Q: What does HSE06 hybrid DFT give for a Si dangling bond (backed by three Si, a centre of the Pb family) with added F near the interface of SiO2/Si(001) (model 3) (z = 0.9 Å into Si, with z = 0 at interface 1) (remark: one site in one model; the site was built around H, so may be tight; a lower structure may be missing; not checked against measurements)?
A: The binding energy Eb (> 0 if bound) with respect to the F interstitial 8.1 Å deep in Si, for EF at the Si VBM is 2.31 eV, the binding energy relative to interstitial F at a depth of 8.1 Å in the Si (positive if bound) with the Fermi level at Si midgap is 2.87 eV and the fluorine binding energy relative to its interstitial position 8.1 Å into the silicon (Fermi energy at the conduction-band minimum of Si, positive if favourable) is 2.71 eV.